First-principles data

When a Zn atom (with a share of the trapped electrons; neighbours O at 1.90, 2.10 and 2.15 Å; nearest metal Zn at 2.37 Å; 1.97 Å from the defect) at an O vacancy holding one H (charge -1; as H on metal; the missing O was bonded to 4 Zn; nearest metals Zn at 1.8 Å, Zn at 1.8 Å, Zn at 2.0 Å, Zn at 2.2 Å and Ga at 3.1 Å) in amorphous Ga-Zn oxide (Ga:Zn = 1:2) is calculated with DFT-r2SCAN (remark: a learned potential made the glass; it may ionize in a larger cell; metals trap two of the electrons, and in HSE06 such forms are almost never as stable as charge +1), the gain of s electrons in the atom's sphere (relative to the same atom without the defect) is 0.12.
When a Ga atom (with a share of the trapped electrons; neighbours O at 1.89, 1.94 and 2.01 Å; nearest metal Ga at 2.56 Å; 1.5 Å from the defect) at an O vacancy holding one H (charge -1; as H on metal; the missing O was bonded to 3 Ga and 1 Zn; nearest metals Ga at 1.5 Å, Ga at 1.8 Å, Zn at 2.2 Å, Ga at 2.4 Å and Zn at 3.4 Å) in amorphous In-Ga-Zn oxide (In:Ga:Zn = 1:4:1) is calculated with DFT-r2SCAN (remark: a learned potential made the glass; it may ionize in a larger cell; metals trap two of the electrons, and in HSE06 such forms are almost never as stable as charge +1), the gain of s electrons in the atom's sphere (relative to the same atom without the defect) is 0.10.
When an In atom (with a share of the trapped electrons; neighbours O at 2.18, 2.24, 2.30 and 2.30 Å; nearest metal Zn at 3.05 Å; 1.75 Å from the defect) at an O vacancy (charge 0; the missing O was bonded to 2 In and 1 Zn; nearest metals In at 1.7 Å, In at 2.2 Å, Zn at 2.4 Å, In at 3.0 Å and In at 3.1 Å) in a-InGaZnO (In:Ga:Zn = 2:1:3) is calculated with DFT-r2SCAN (remark: a learned potential made the glass), the gain of s electrons in the atom's sphere (relative to the same atom without the defect) is 0.15.
We ran DFT-r2SCAN on a Ga atom (with a share of the trapped electrons; neighbours O at 1.84, 1.91 and 2.11 Å; nearest metal Zn at 2.46 Å; 1.49 Å from the defect) at an O vacancy with one H 2.2 Å away (charge -1; as H on metal; the missing O was bonded to 1 In, 1 Ga and 2 Zn; the metals nearest to the vacant site are Zn at 1.4 Å, Ga at 1.5 Å, Zn at 2.0 Å, In at 2.4 Å and Zn at 3.4 Å) in a-InGaZnO (In:Ga:Zn = 4:2:3) (remark: a learned potential made the glass; it may ionize in a larger cell; metals trap two of the electrons, and in HSE06 such forms are almost never as stable as charge +1) and found that its gain of s electrons in the atom's sphere (relative to the same atom without the defect) is 0.15.
We ran DFT-r2SCAN on a Ga atom (with a share of the trapped electrons; neighbours O at 1.86, 1.87 and 1.97 Å; nearest metal Ga at 2.39 Å; 2.34 Å from the defect) at interstitial H (charge -1; as a hydroxyl; nearest metals Ga at 2.3 Å, Zn at 2.5 Å, In at 2.6 Å, Ga at 3.1 Å and In at 3.1 Å) in amorphous In-Ga-Zn oxide (In:Ga:Zn = 2:3:1) (remark: a learned potential made the glass; metals trap two of the electrons, and in HSE06 such forms are almost never as stable as charge +1; includes a lasting rearrangement of the glass) and found that its gain of s electrons in the atom's sphere (relative to the same atom without the defect) is 0.09.
We ran DFT-r2SCAN on an In atom (with a share of the trapped electrons; neighbours O at 2.20, 2.22, 2.23 and 2.40 Å; nearest metal In at 2.94 Å; 3.37 Å from the defect) at interstitial H (charge -1; as a hydroxyl; nearest metals In at 2.4 Å, In at 2.7 Å, In at 2.7 Å, In at 3.3 Å and In at 3.4 Å) in amorphous InZnO_x (In/Zn = 2/1) (remark: a learned potential made the glass; it may ionize in a larger cell; metals trap two of the electrons, and in HSE06 such forms are almost never as stable as charge +1) and found that its gain of s electrons in the atom's sphere (relative to the same atom without the defect) is 0.13.
When a Zn atom (with a share of the trapped electrons; neighbours O at 1.99, 2.00 and 2.02 Å; nearest metal Ga at 2.44 Å; 1.86 Å from the defect) at an O vacancy with one H 3.4 Å away (charge -1; as H on metal; the missing O was bonded to 3 In and 1 Ga; the metals nearest to the vacant site are Ga at 1.5 Å, Zn at 1.9 Å, Ga at 2.2 Å, Zn at 3.2 Å and Ga at 3.3 Å) in amorphous InGaZnO$_4$ (a-InGaZnO$_4$) is calculated with DFT-r2SCAN (remark: a learned potential made the glass; metals trap two of the electrons, and in HSE06 such forms are almost never as stable as charge +1), the gain of s electrons in the atom's sphere (relative to the same atom without the defect) is 0.08.
When a Ga atom (with a share of the trapped electrons; neighbours O at 1.84, 1.90 and 1.96 Å; nearest metal Ga at 2.39 Å; 1.56 Å from the defect) at an O vacancy (charge 0; the missing O was bonded to 3 Ga; nearest metals Ga at 1.5 Å, Ga at 1.6 Å, Ga at 2.8 Å, Ga at 3.1 Å and Ga at 3.7 Å) in amorphous GaZnO_x (Ga/Zn = 5/1) is calculated with DFT-r2SCAN (remark: a learned potential made the glass), the gain of s electrons in the atom's sphere (relative to the same atom without the defect) is 0.10.
When an In atom (with a share of the trapped electrons; neighbours O at 2.17, 2.21, 2.23, 2.34 and 2.37 Å; nearest metal Ga at 3.08 Å; 1.86 Å from the defect) at an O vacancy (charge 0; the missing O was bonded to 2 In and 1 Ga; nearest metals Ga at 1.5 Å, In at 1.9 Å, In at 2.4 Å, In at 3.2 Å and Ga at 3.3 Å) in amorphous In-Ga oxide (In:Ga = 2:1) is calculated with DFT-r2SCAN (remark: a learned potential made the glass), the gain of s electrons in the atom's sphere (relative to the same atom without the defect) is 0.06.